| crystal | symmetry | case | functional | remark | result |
|---|---|---|---|---|---|
| triclinic MoSCl3 | P-1 | Se substitutional on Cl (SeCl) (site 2 of 3), 1 in 24 | r²SCAN+rVV10 | doubtful: it includes the strain energy of another functional's geometry | energy of substitution 1.33 eV |
| rhombohedral HgAlBSnO6 | R3 | - | DFT-PBEsol | - | cell volume per atom 11.9 A^3/atom |
| SrN6 | Fddd | (010) surface, 11.5 Å film | hybrid DFT (HSE06) | - | calculated direct gap Eg,dir 4.937 eV |
| HgMg3Te4 | Pmm2 | - | DFT (r2SCAN) | - | bulk elastic modulus 38 GPa |
| tetragonal LiAgAlGaS4 | I-4 | - | DD-r²SCANH | - | calculated band gap 4.21 eV |
| rhombohedral barium fluosilicate (BaSiF6) | R-3m | - | DFT (LDA) | - | calculated direct gap Eg,dir 7.307 eV |
| monoclinic intermetallic Au2Ag7Ga2 | C2/m | (110) surface, 13.9 Å film | HISS | - | vacuum work function 4.28 eV |
| cubic hafnium ruthenium boride (Hf2Ru6B) | Fm-3m | C substitutional on B (CB), 1 in 4 | DFT (r2SCAN) | - | lattice parameter a 7.992 Å; mean dopant–neighbour distance over the 6 closest atoms 2.045 Å; lattice volume change on a per-atom basis -0.325 % |